Within HSE06-D3(BJ)//r²SCAN+rVV10, the reaction O-H* + InCl3 → O-InCl2* + HCl (first ligand exchange) on hydroxyl-terminated β-Ga$_{2}$O$_{3}$(010), 5.8 terminal OH and 5.8 bridging OH per nm² (surface supercell of 1.37 nm²) (remark: not checked against measurements) is found to have a ΔE$_{ads}$ before reaction (negative if bound) of -2.20 eV, a reaction energy after desorption of the gaseous product, relative to the separated reactants of 0.08 eV and an E(separated products, best site found) − E(separated reactants) of -1.56 eV. Within HISS, missing O atom with Cl added, near the boundary of amorphous Al$_{2}$O$_{3}$ on amorphous In$_{3}$GaZn$_{2}$O$_{8}$ (z = 0.4 Å into amorphous In$_{3}$GaZn$_{2}$O$_{8}$, with z = 0 at interface 1) (remark: one site in one model; a lower structure may be missing; not checked against measurements) is found to have an E$_{b}$(Cl) at E$_{F}$ = E$_{V}$ of a-In$_{3}$GaZn$_{2}$O$_{8}$ (vs. free Cl atom, E$_{b}$ > 0 means bound) of 0.02 eV, a chlorine binding energy (positive when bound, relative to the free atom) for a midgap Fermi level in amorphous In$_{3}$GaZn$_{2}$O$_{8}$ of 1.62 eV and a dissociation energy for release of a free Cl atom, E$_{F}$ = E$_{CBM}$ of a-In$_{3}$GaZn$_{2}$O$_{8}$ of 3.21 eV. an added Ru atom in a-MgSiO$_{3}$ (-1 charge state, Fermi level at the middle of the gap, averaged over supercells using the most stable site in each) was studied in r2SCAN (remark: not checked against measurements; a learned potential made the glass), where its incorporation energy with respect to bulk Ru equals 4.66 eV and its E$_{sol}$ (ref. free Ru atom) equals -1.61 eV. Within HSE06, O$_{\mathrm{i}}$ in rutile SnO$_{2}$ (ground-state structure at each charge state q) (remark: not checked against measurements) is found to have a P$_{min}$ (q = 0), lowest principal value of the elastic dipole tensor P$_{ij}$ (P > 0 for expansion) of 0.5 eV, an intermediate eigenvalue of the elastic dipole tensor in charge state 0 (positive for lattice expansion) of 12.1 eV and a maximum eigenvalue of the elastic dipole tensor P$_{ij}$ for q = 0 (positive = expansive) of 13.8 eV. Within optB88-vdW on rev-vdW-DF2 geometries, an ordered monolayer of the carboxylic acid C13H23F3O2 (R-COOH → RCOO* + H*, R = 12,12,12-trifluorododecyl, H* on a surface anion) on bare Cu2O(111) (2.15 molecules per nm², 2 per cell) (remark: not checked against measurements; a non-stoichiometric surface may be more stable; protons moved, so the layer isn't quite the equation's product; includes a rearrangement of the surface) is found to have a reaction energy per molecule relative to the uncoated surface and gas-phase molecules (negative = favorable) of -2.70 eV. Pd migration by the vacancy mechanism in NiAl in Pm-3m (on Al's site, paired with a vacancy of Al) was studied in PBEsol on r²SCAN geometries (remark: not checked against measurements), where its impurity–vacancy binding energy (positive if attractive) equals 0.27 eV. A nearest-neighbor O$_{\mathrm{i}}$–H$_{\mathrm{i}}$ pair in α-quartz SiO$_{2}$ (spin state with total moment 1 μB for defect charge 0 and 0 μB for defect charge -1, metastable form of the defect at charge -1) was studied in r2SCAN (remark: such values missed their lab check), where its Franck–Condon relaxation energy in charge state 0 after a vertical transition from charge state -1 equals 1.49 eV, its Huang–Rhys factor on the q = 0 potential energy surface, starting from the q = -1 structure equals 36, its effective vibrational quantum ħΩ at charge 0 along the generalized coordinate Q between charge states 0 and -1 equals 35 meV, its Franck–Condon relaxation energy in charge state -1 after a vertical transition from charge state 0 equals 2.13 eV, its Huang–Rhys factor on the q = -1 potential energy surface, starting from the q = 0 structure equals 46 and its effective vibrational quantum ħΩ at charge -1 along the generalized coordinate Q between charge states 0 and -1 equals 41 meV. Within rev-vdW-DF2, C$_{6}$H$_{6}$* dissociation to cyclo[CCHCHCHCHCH]* and H* over W(110) is found to have a TS C···H distance (bond cleavage) of 1.68 Å, a ν$_{imag}$ of the transition state (magnitude, slab frozen) of 1077 1/cm, a Q$_{ads}$^TS (Bader, net) of -1.19 e and an E$_{ZPE}$(TS) − E$_{ZPE}$(IS) of -0.17 eV.